DFT results

hydroxylated wurtzite ZnO(0001) with a bridging OH density of 5.6 × 10¹⁴ cm⁻², surface Zn atom (bonded to 3 O, and to O of the adsorbate; 1.4 Å below the adsorbate-free surface's top heavy atom) beside the adsorbed product of the step O-InMe2* + H2O → O-InMe(OH)* + CH4 (earlier: InMe3 binds at O-H and loses Me as CH4), coverage 0.92 × 10¹⁴ cm⁻² by r²SCAN+rVV10 (remark: the slab has an unscreened polarization field; the product may have lower forms) → d$_{min}$(Zn–O) 1.93 angstrom, length of the longest zinc–oxygen bond 1.98 angstrom, r(Zn_surf–O_ads) 2.01 angstrom
bare a-InGaZnO$_4$, surface Zn atom (bonded to 3 O, and to O of the adsorbate; 1.7 Å below the adsorbate-free surface's top heavy atom) beside intact adsorbed RuO4, coverage 0.86 × 10¹⁴ cm⁻² by r²SCAN+rVV10 (remark: one small patch, and a learned potential made the glass) → d$_{min}$(Zn–O) 1.91 angstrom, length of the longest zinc–oxygen bond 1.97 angstrom, r(Zn_surf–O_ads) 2.03 angstrom